Ga<sub>2</sub>Zn<sub>4</sub>As<sub>3</sub>I<sub>5</sub> (No. 25)
functional: DFT-r2SCAN
compression modulus: 33 GPa